Task: estimate the rev-vdW-DF2 result for Mo(CO)6/Cu(111), clean surface (adsorbed as the whole molecule, 1.14 per square nanometre) (remark: the same calculation in r2SCAN+rVV10 missed its lab check; at best metastable, as a reacted form is lower in r2SCAN+rVV10).
Answer: adsorption energy, defined as E(adsorbate/surface) − E(surface) − E(free adsorbate) -0.32 eV

Task: estimate the ωB97M-V//ωB97X-D3(BJ) result for the gas-phase dissociation TeH(SH)⁺ → Te(SH)⁺ + H (remark: not checked against measurements; a ground state's spin is unsure).
Answer: fragmentation energy at 0 K 2.67 eV

Q: What does DFT-r2SCAN give for an O atom (bonded to 2 In and 1 Zn; 3.52 Å from the defect) at an O vacancy (charge +2; the missing O was bonded to 4 In; nearest metals In at 2.0 Å, In at 2.1 Å, In at 2.3 Å, In at 2.6 Å and In at 3.4 Å) in amorphous In-Zn oxide (In:Zn = 2:1) (remark: such values missed their lab check; a learned potential made the glass)?
A: The ¹⁷O quadrupole coupling constant (C_Q) is 5.04 MHz and the EFG asymmetry parameter η is 0.14.

Task: estimate the DFT-r2SCAN result for interstitial O in amorphous In-Ga-Zn oxide (In:Ga:Zn = 1:4:1) (at a site where it rests at charge 0 as a peroxide ion, with O bonded to Ga at 2.03 Å, Ga at 2.10 Å, and O bonded to Zn at 2.03 Å, In at 2.17 Å, In at 2.25 Å, Fermi level at the conduction band minimum, against ½O2) (remark: a learned potential made the glass; not checked against measurements, and a related check on crystals missed; a single hole may be bound too weakly; one site in one model).
Answer: E^f (q = -1) -0.38 eV